Computed values

compound & symmetry & system & experiment & theory & formation enthalpy [eV/atom] \\
\hline
BaBiSn & P-6m2 & ISPIN = 1 & - & r2SCAN & -0.67 \\
Cm6NiSb2 & Immm & - & - & r2SCAN & -0.57 \\
Fe3RuSc2 & P63/mmc & - & - & r2SCAN & -0.26 \\
NaO6ReSi & P21 & - & - & r2SCAN & -2.15 \\
LaTa4O12 & Im-3m & - & - & r2SCAN & -3.07 \\
trigonal magnesium antimonide & - & - & formation enthalpy -68 kcal/mol & r2SCANh & -0.53 \\
AuCuO4Se & P1 & - & - & r2SCAN+rVV10 & -0.58 \\
As5La3Mo & P63/mcm & - & - & r2SCAN+rVV10 & -1.23 \\
AgFe2Ge & P-1 & - & - & r2SCAN & 0.00 \\
CaRu2Se5 & P-1 & - & - & r2SCAN & -0.80 \\
Al3As2FeNi2 & Pc & - & - & r2SCAN & -0.17 \\
Ba6O11Zr10 & P4mm & ISPIN = 1 & - & r2SCAN & -2.31 \\
PdGeAs2 & Pbcn & no spin & - & r2SCAN+rVV10 & -0.23 \\
AlLa2N5W & P21/c & - & - & r2SCAN & -1.33 \\
Mg2O3Sr & Immm & - & - & r2SCAN & -2.90 \\
Ge2Se7W & P2 & - & - & r2SCAN+rVV10 & -0.32 \\
C3CaZr5 & P3m1 & - & - & r2SCAN & -0.65 \\
MnPd2Au2 & C2/m & - & - & r2SCAN & -0.31 \\
CGa & P6/mmm & - & - & r2SCAN+rVV10 & 0.25 \\
O5ScYZr & P4mm & - & - & r2SCAN & -3.74 \\
Fe3La2Sn5 & C2/m & - & - & r2SCAN & -0.26 \\
BaC2W & P1 & - & - & r2SCAN+rVV10 & 0.02 \\
ZnZrO3 (zinc zirconate) & C2/m & - & - & r2SCAN & -2.82 \\
FeLa2Te4 & P-1 & - & - & r2SCAN+rVV10 & -1.25 \\
LaMn2V & P-3m1 & - & - & r2SCAN & -0.07 \\
CrF8V & P2 & - & - & r2SCAN+U+rVV10 & -2.87 \\
SrCuMn2O5 & P212121 & - & - & r2SCAN+U & -2.00 \\
Bi2Fe3O7 & P21 & - & - & r2SCAN+rVV10 & -1.44 \\
F6OSi2 & R-3 & - & - & r2SCAN & -3.32 \\
NaOH & Pbcm & - & NaOH (Cmcm): formation enthalpy -427 kJ/mol (298 K) & r2SCAN & -1.44 \\
NiZrSe5 & P21/m & - & - & r2SCAN+rVV10 & -0.83 \\
Bi3Ca3Rh & P21/m & - & - & r2SCAN & -0.77 \\